First-principles data

Within PBE0-D3(BJ)/SMD//B3LYP-D4 with no outer waters, the aqueous conversion of [WF4(H2O)2] (octahedral, triplet) to [WF4(H2O)3] (capped trigonal prismatic, triplet) (balanced by liquid water) (remark: not checked against measurements) is found to have a standard Gibbs energy difference (products − reactants) at 25 °C of 46.1 kJ/mol. cubic Ru (No. 225) (in compression along [100], other stresses relaxed) was studied in PBEsol (remark: not checked against measurements; in r2SCAN an instability sets in before the peak), where its ideal compressive strength σc (first local maximum in true stress) equals 50.4 GPa and its compressive engineering strain at peak stress equals 15 %.